Computed values

We ran revPBE on Co2Ni2SiGe in Pm (-0.75% uniaxial strain along [001]) and found that its calculated band gap is 0.00 eV.